a bilayer of H-WSTe (S-W-Te from the bottom) on WSe2 midway between AbA BcB and AbA CaC stacking (sites lettered from the bottom, anions in capitals, strained to a common lattice) was studied in rev-vdW-DF2 (remark: not checked against measurements; sensitive to the choice of valence shells), where its energy difference ΔE with respect to the AbA BcB stacking order equals 21.97 meV per unit cell and its d_int (distance between the layers' facing atomic planes) equals 3.175 Å. Within optB86b-vdW, a WSSe monolayer stacked on a WSe2 monolayer in the AbA CaC configuration with its Se-W-S planes running upward (sites lettered from the bottom, anions in capitals, strained to a common lattice) (remark: not checked against measurements; sensitive to the choice of valence shells) is found to have an energy difference ΔE with respect to the AbA BcB stacking order of -0.25 meV per unit cell and a d_int (distance between the layers' facing atomic planes) of 3.228 Å. Within r2SCAN+rVV10, a bilayer of H-WSTe (S-W-Te from the bottom) on MoSe2 in AbA CaC stacking (sites lettered from the bottom, anions in capitals, strained to a common lattice) (remark: not checked against measurements) is found to have an energy difference ΔE with respect to the AbA BcB stacking order of 5.06 meV per unit cell, a d_int (distance between the layers' facing atomic planes) of 3.162 Å, an electrostatic potential jump from the vacuum below to the vacuum above of 1498.8 mV, an interlayer shear mode frequency in the rigid-layer approximation of 15.0 cm-1, a wavenumber of the rigid-layer breathing mode of 27.4 cm-1 and a net number of electrons transferred per unit area from the lower layer to the upper layer of -0.63 ×10¹² cm⁻². an R-type WS2 homobilayer midway between the AbA BcB and AbA CaC registries (at +4% biaxial strain, sites lettered from the bottom, anions in capitals) was studied in r2SCAN+rVV10 (remark: not checked against measurements), where its energy difference ΔE with respect to the AbA BcB stacking order equals 16.09 meV per unit cell and its d_int (distance between the layers' facing atomic planes) equals 3.195 Å.